Simulation summary

[PBE] nickel monosilicide (Pnma), in the unit cell of PtSi: density of states within about 0.4 eV of the Fermi level = 0.407 states/eV per atom
[r2SCAN] Hf5Ga3 (P63/mcm), -2.4% biaxial strain in the (0001) plane: density of states within about 0.4 eV of the Fermi level = 0.584 states/eV per atom, energy relative to the unstrained cell = 22.70 meV/atom, mean in-plane stress, positive in tension = -8.131 GPa
[r2SCAN] Li₈VO₆ (R3̄), +2.25% (0001) biaxial strain (remark: doubtful: the average over energy may be far from the value at the Fermi level itself, and can even change the other way): density of states within about 0.4 eV of the Fermi level = 0.191 states/eV per atom
[PW91] Bi2Se (P-3m1), +3% biaxial strain in the (10-10) plane (remark: doubtful): density of states within about 0.4 eV of the Fermi level = 0.457 states/eV per atom
[PBE] rhombohedral antimony (R3̄m) (remark: doubtful): density of states within about 0.4 eV of the Fermi level = 0.178 states/eV per atom
[PBEsol] Pd₂Ag₇Cu₃Sn₄ (Pm), [001] axis strained uniaxially by -3.6%: density of states within about 0.4 eV of the Fermi level = 0.310 states/eV per atom, uniaxial stress, positive in tension = -2.568 GPa
[rev-vdW-DF2] Sn₂Si₄C₃Ge₃ (P3m1), +1.6% axial strain along [11̄00] at fixed cross-section: density of states within about 0.4 eV of the Fermi level = 0.174 states/eV per atom, energy relative to the unstrained cell = 2.336 meV/atom, uniaxial stress, positive in tension = 2.598 GPa
[PBE] PbSi₂CGe₂ (P3m1), in the unit cell of SnSi₂CGe₂: density of states within about 0.4 eV of the Fermi level = 0.196 states/eV per atom